DFT results

According to r2SCAN, a regular As-As bond near the Al2O3/As-terminated In0.5Ga0.5As(001) interface (1.2 Å into the In0.5Ga0.5As from interface 2, the lower As-terminated (001) face of In0.5Ga0.5As against Al2O3, total charge 0, reaction: As-As + H2O → As-OH + H-As) (remark: one path at one site in one model; an end point may not be fully relaxed; a doubtful saddle; no saddle lies above both ends; more than one step, with one saddle converged; not checked against measurements) has a transition-state energy relative to the isolated neutral site and gas-phase H2O of 0.37 eV. According to PBE0-D3(BJ)//ωB97X-D3(BJ), the electron-induced heterolytic cleavage HfHCl → HfH⁺ + Cl⁻ in the gas phase (remark: not checked against measurements) has a 0 K thermochemical limit for the reaction of 8.48 eV. According to PBEsol, ZrO2 in the antipolar Pbca structure, dual-substituted on the cation sublattice with 12.5% Al and 12.5% Nb (zero external stress, random alloy modelled by one Zr24Al4Nb4O64 SQS) (remark: not checked against measurements) has a shortest edge length of the pseudo-cubic unit cell of 4.952 Å, an intermediate-length cell edge in the pseudocubic setting of 5.024 Å and a longest pseudocubic lattice parameter of 5.185 Å. According to r²SCAN+rVV10, tBuNH2 adsorbed on α-quartz SiO2(0001) with 9.7 geminal silanols per nm² (molecularly adsorbed at 0.70 per nm²) has a distortion energy of the surface on adsorption of 0.65 eV, an adsorbate distortion energy of 0.02 eV, an adsorbate-slab interaction energy, excluding deformation energies of -1.51 eV and a non-local dispersion part of the adsorption energy of -0.24 eV. At the harmonic transition-state theory on rev-vdW-DF2 level, *CH3NH → *CH2NH + *H on t-MoSi2(112) (tetragonal phase, Si-terminated) (remark: this method missed its lab check on barriers) shows a log₁₀ of the forward rate constant k_f (s⁻¹) at 200 °C of 0.0, a log₁₀ of the forward rate constant k_f (s⁻¹) at 300 °C of 2.0, a log₁₀ of the forward rate constant k_f (s⁻¹) at 400 °C of 3.5 and a 300 °C reverse rate constant per site at unit coverages, log10(k/s⁻¹) of 5.0. According to r2SCAN, a Zn atom (bonded to 4 O; 2.73 Å from the defect) at interstitial H (charge +1; as a hydroxyl; nearest metals Zn at 2.4 Å, Ga at 2.5 Å, Zn at 2.7 Å, Zn at 2.7 Å and Zn at 2.7 Å) in amorphous In-Ga-Zn oxide (In:Ga:Zn = 1:1:4) (remark: not checked against measurements; a learned potential made the glass; includes a lasting rearrangement of the glass; without the cell's charged background, about 0.2 eV higher per unit of positive charge; with the core hole its sign may differ) has a Zn 1s binding energy shift in the initial-state approximation, relative to the Zn mean in the pristine film of 0.45 eV and an initial-state Zn 1s core-level binding energy shift relative to the same atom in the defect-free structure of 0.04 eV. At the PBEsol + Landauer transport level, P substituting for Ti at the (011) twin boundary in C54 TiSi2 (solute density 0.88 per nm², axis labels chosen so that a < b < c) (remark: the same calculation in r2SCAN missed its lab check on pure metals' clean boundaries; may not be converged) shows an excess specific resistance relative to the clean boundary of 0.323 fΩ m², a specific resistance (resistance × area) of 1.11 fΩ m², a mean electron reflection probability of 40.3 % and a G/A (Landauer) of 0.3647 ×10¹⁵ S/m². According to PBEsol on r²SCAN geometries, a substitutional Ta impurity at the Co site in CoSi2 in Fm-3m (rich limits from the elemental reference phases or the onset of spontaneous vacancy formation, neglecting secondary compound phases) (remark: not checked against measurements) has a Ta impurity formation energy in the Co-rich limit, referenced to bulk Ta of 3.18 eV and a Ta impurity formation energy in the Si-rich limit, referenced to bulk Ta of 1.44 eV. According to scalar-relativistic Hartree-Fock, an isolated pair of neutral H and Br atoms (lowest electronic state found, head-on collision, by centre-of-mass energy) (remark: not checked against measurements) has a classical turning point at 1000 eV of 0.1702 Å and a classical turning point at 3000 eV of 0.0887 Å. At the r²SCAN+rVV10 level, the fcc Cu(111) / one sheet of 2H-MoS2 / fcc Cu(111) junction (listed from the bottom up, matched at 19:12:19 surface cells, strained by up to 0.1%, each crystal's close-packed rows turned from the last one's by 7° then 7°, the two leads twinned, taking the sheet's zigzag rows) (remark: an idealized interface) shows a Bader charge transfer per unit area, bottom Cu (positive when this Cu donates electrons) of 1.5 e/nm², a net Bader charge per area of the 2H-MoS2 of -3.1 e/nm² and a σ_Bader(Cu, top) of 1.5 e/nm². According to HSE06, O on As's site in zinc-blende GaAs in F-43m (charge 0, spin 1/2, about C3v symmetry, nucleus: Ga with 3 As at 2.46 Å, with the most spin) (remark: this charge is never the stable one) has a N↑ − N↓ in the atom's Voronoi cell of 0.387 electrons, a l = 0 projected spin population in the atom's PAW sphere of 0.110 electrons, a N_p↑ − N_p↓ in the atom's PAW sphere of 0.187 electrons and an integrated d spin density inside the atomic PAW sphere of -0.002 electrons. At the r2SCAN level, substitutional Sn on the Ta site in amorphous Ta50C25N25 (arithmetic mean over sites) (remark: not checked against measurements; a learned potential made the glass) shows a substitution energy relative to bulk Sn and bulk Ta of 3.66 eV. At the rev-vdW-DF2 level, Sb_Al in NiAl(110) (Al/Ni-terminated, site depth 2.1 Å) shows a Sb height above the topmost atoms of the clean surface of -2.06 Å, a Sb offset from the lattice site of 0.07 Å, a nearest-neighbor Sb–Ni distance of 2.50 Å, a nearest-neighbor Sb–Al distance of 2.94 Å, a net Bader charge of Sb of 0.01 e and a largest host-lattice atomic displacement u_max of 0.15 Å. According to r²SCAN on r²SCAN+rVV10 geometries, an unsupported (112) nanosheet comprising 8 cationic layers of t-ZrO2 (P42/nmc) (orientation given for a 3.6 × 3.6 × 5.2 Å bulk cell, each surface carrying 1 adsorbed NH3 per 37 Å²) (remark: not checked against measurements) has an energy of the uncleaved crystal above the bulk monoclinic phase (space group P21/c) of 79.8 meV per cation. According to HSE06, an O vacancy in a stack of amorphous HfO2 sandwiched between Ti3AlC(001) electrodes (interface 1, 1.8 Å from the electrode's outermost plane, site bonded to 1 Al and 2 Hf, 7.2×10¹³ /cm²) (remark: one site in one model; run without spin; not checked against measurements) has a defect formation energy for electrons exchanged with the electrode Fermi level, with respect to O2 molecules of 5.46 eV, a reaction energy for O scavenging from this site by the electrode, interstitial incorporation in its interior (negative = exothermic) of 1.24 eV, a ΔE(O at this site + existing V_C in electrode → O on the C site), negative if downhill of -0.12 eV and an energy to move O from this site to the nearer interface (negative if favorable) of 0.74 eV. According to ωB97M-V/SMD//B3LYP-D4 with 12 explicit outer waters plus a DLPNO-CCSD(T) correction found without them, the reaction [B(OH)4]⁻ + C2H4O2 ⇌ [B(C2H3O2)(OH)3]⁻ + H2O in aqueous solution (ligand, in any protonation state: acetate) (remark: not checked against measurements, and ωB97M-V/SMD's mean absolute error on binding constants is 1.8 log units) has a log_10 K (25 °C) of 2.3. At the LAK on r²SCAN geometries level, a Zn atom (bonded to 4 O; 3.97 Å from the defect) at interstitial H (charge +1; as a hydroxyl; nearest metals In at 2.6 Å, In at 2.6 Å, Zn at 2.8 Å, Ga at 3.0 Å and Ga at 3.0 Å) in amorphous InGaZnO4 with a low mass density of 5.53 g cm⁻³ (remark: such values missed their lab check; a learned potential made the glass) shows a ⁶⁷Zn quadrupole coupling constant (C_Q) of 23.7 MHz. At the a collision-limit estimate on CCSD(T)//PBE0-D3(BJ) level, the gas-phase reaction WCl5(NHtBu) → WCl5 + NHtBu (remark: not checked against measurements; spin-orbit coupling is treated only roughly) shows an upper bound on log10(k∞/s⁻¹) at 200 °C of -4.6, an upper bound on log10(k∞/s⁻¹) at 300 °C of -0.4 and an upper bound on log10(k∞/s⁻¹) at 400 °C of 2.6. At the PBEsol on HSE06 geometries level, a vacancy of Hf in HfSiO4 in I41/amd (charge +1, spin 1/2, about C1 symmetry, nucleus: Si with 4 O at 1.62 to 1.63 Å, 3.43 Å from the atom with the most spin) (remark: the state is in doubt; the isotropic part lacks core polarization) shows a Si-29 contact hyperfine constant of 2.12 MHz and an axial spin-dipolar term b of the ²⁹Si A-tensor (A∥ = a_iso + 2b) of -0.25 MHz. At the r2SCAN level, a Ga atom (bonded to 5 O at 1.91 to 2.02 Å) in a-InGaO (In:Ga = 1:5) (melt-quench model no. 2, without defects) (remark: such values missed their lab check; a learned potential made the glass) shows a gallium-71 quadrupolar coupling C_Q of 14.9 MHz and a quadrupolar asymmetry parameter η_Q of 0.35. At the PBEsol level, the surface step with line direction [1-10] on the (110) plane of RuAl in Pm-3m (unreconstructed single-layer step, vicinal (5 5 -1) surface, terrace width 14.9 Å, most stable edge termination in PBEsol at mid-range chemical potentials, lowest-coordinated atom 7-fold Al, excess of 0.5 Al atoms per period relative to bulk plus terraces, averaged over the 10-fold coordinated Al atoms (cutoff 3.09 Å)) shows an outward displacement from the bulk position normal to the vicinal surface of -0.02 Å and an average change from bulk in the lengths of bonds to neighboring atoms of -0.3 %. According to transition-state theory on rev-vdW-DF2//r²SCAN+rVV10, the reaction O-H* + MoCl5 → O-MoCl4* + HCl at a full inhibitor layer of ethanethiol (bound by EtSH + OH* → C2H5S* + H2O; 4.5 per nm²), less one molecule per cell, on amorphous Al2O3 surface bearing 7.2 OH groups per nm² (lateral cell area 1.11 nm², under 10 Pa of gas) (remark: not checked against measurements; one patch of a glass that a learned potential made; the slab has a lower form; with estimated vibrations) has a log10 of the site-normalized net reaction rate in s⁻¹ at 250 °C, with competing channels neglected of 3.6, a log10 of the site-normalized net reaction rate in s⁻¹ at 400 °C, with competing channels neglected of 2.5 and a log10 of the site-normalized net reaction rate in s⁻¹ at 550 °C, with competing channels neglected of 1.8. At the HSE06 + Boltzmann transport with a constant mean free path level, LaIr2B2C in I4/mmm (r²SCAN geometry) (remark: the same calculation in r2SCAN missed its lab check) shows an ordinary low-field Hall coefficient R_H for B ∥ a at 295 K (negative for electrons) of 3.61 ×10⁻¹⁰ m³/C, an ordinary weak-field Hall coefficient at 295 K with the field along the c axis (negative for electron-like carriers) of 2.52 ×10⁻¹⁰ m³/C and a low-field ordinary Hall constant at 295 K, averaged over field directions (positive if hole-like) of 3.24 ×10⁻¹⁰ m³/C. At the rev-vdW-DF2 level, the elementary step CH3O* → CH3* + O* on the Ru/Si-terminated (110) surface of RuSi in the CsCl structure type (remark: not checked against measurements) shows a reaction energy E_rxn, non-interacting separate adsorbates of -0.23 eV. According to B2GP-PLYP-D3(BJ)//ωB97X-D3(BJ), the gas-phase dissociative electron attachment e⁻ + CoCp(CO)(PH3) → CoCp(CO)⁻ + PH3 (remark: not checked against measurements; the double hybrid and the other functionals disagree) has a 0 K thermochemical limit for the reaction of 1.72 eV. According to LAK on r²SCAN geometries, a Zn atom (bonded to 3 O and 1 H; to 4 O without the defect; 1.99 Å from the defect) at an O vacancy holding one H (charge +1; as H on metal; the missing O was bonded to 2 In and 2 Zn; nearest metals Zn at 2.0 Å, In at 2.2 Å, Zn at 2.2 Å, In at 2.3 Å and Ga at 3.7 Å) in amorphous indium gallium zinc oxide with an atomic ratio of In:Ga:Zn = 5:1:6 (remark: such values missed their lab check; a learned potential made the glass; the sign means little, as η is near 1) has a ⁶⁷Zn quadrupole coupling constant (C_Q) of -41.0 MHz. According to HSE06 (partly with r²SCAN force constants) + T-matrix and Boltzmann transport, Si on Be's site in wurtzite BeO in P63mc (neutral, 1e20 defects/cm³) (remark: the same calculation in r2SCAN missed its lab check) has a lattice thermal conductivity perpendicular to the c axis at 300 K of 130 W/mK and a phonon thermal conductivity parallel to the c-axis at T = 300 K of 143 W/mK. According to HSE06, interstitial N in BN in F-43m (in its lowest form at each charge) (remark: not checked against measurements) has a charge-state transition level (-/0) referenced to the VBM of 3.37 eV, a pressure dependence of the (0/-1) level above E_V, d(E_T − E_V)/dP of 6 meV/GPa and a pressure coefficient of the depth of the (0/-1) charge transition level below the conduction band edge of -2 meV/GPa. At the ωB97X-D3(BJ) level, the gas-phase oxidative addition IrH(CO)3 + SiH4 → IrH2(SiH3)(CO)3 shows a Hirshfeld partial charge on Ir in the reaction product of -0.02 e. At the RPBE level, the B1 TiN (001)–FCC Cu (111) contact (lower crystal first, 3:5 ratio of surface cells, max. strain 1.7%, 14° between close-packed directions of adjacent crystals) (remark: the same calculation in r2SCAN missed its lab check; an idealized interface) shows a W_adh for TiN (bottom)/Cu (top) of 0.70 J m⁻². According to PBEsol, a H interstitial defect in Si (charge state +1) (remark: rough, as an atom is too loosely held to be harmonic; rough, as it relaxed to another structure than r2SCAN's; that move may be an artifact of one k-point; rough, as its distortion may be an artifact of one k-point) has a smallest eigenvalue of the on-site force-constant matrix of H of 0.3 eV/Å², a H self-force constant in the principal direction of intermediate stiffness of 1.9 eV/Å² and an on-site force constant of H along the stiffest direction of 13.1 eV/Å². According to r2SCAN, a substitutional S impurity at the O site in alpha-quartz GeO2 (remark: this charge state isn't settled) has a nearest-neighbor S-O distance (charge state +4) of 1.64 Å, a S dopant offset from the lattice site at q = +4 of 2.25 Å, a nearest-neighbor S-O distance (charge state +3) of 1.55 Å, a S dopant offset from the lattice site at q = +3 of 1.37 Å, a nearest-neighbor S-Ge distance (charge state +1) of 2.26 Å and a S dopant offset from the lattice site at q = +1 of 0.61 Å.